Formula, Space group, System, Method, D(E) averaged from about 0.4 eV below to about 0.4 eV above E_F [states/eV per atom]
TiNbW2N4, Amm2, "neutral W vacancy (site 1 of 2), 24-atom cell", DFT-PBEsol, 0.256
CdI2-type TiTe2, -, "gallium dopant on a titanium site (Ga_Ti), 1 in 9", rVV10, 0.575
V2MoIr, "Fm-3m, no. 225", "tin dopant on a vanadium site (Sn_V), 1 in 16", BEEF-vdW, 1.141
ZrCu7Al5, "C2, no. 5", "neutral vacant aluminum site (Va_Al) (next to 6 Al, 7 Cu and 1 Zr), 26-atom cell", DFT-PBEsol, 0.383